Within r²SCAN, Ta$_5$Re$_3$(104) [P4/mmm, #123] is found to have a γ$_{surf}$ of 3.21 J m-2.